formula, system, method, remark, "Rice-Wang strengthening energy per solute atom (positive = strengthening, negative = embrittling), solute in its most stable site on either fracture surface [eV]"
In solute atom at the [1-10]-axis Σ3 symmetric tilt CSL boundary on the (112) plane of bcc Mo, one solute atom per 0.73 nm², RPBE, only its sign in r2SCAN was checked against measurements, -2.04
In at the Σ13 (320)[001] symmetric tilt grain boundary in fcc Cu, one solute atom per 0.69 nm², DFT-PBEsol, only its sign in r2SCAN was checked against measurements, -0.36
F at the hcp Ru Σ7 (21-30)[0001] symmetric tilt GB, one solute atom per 0.61 nm², DFT-PBEsol, only its sign in r2SCAN was checked against measurements; the host has moments that may be an artifact, -3.74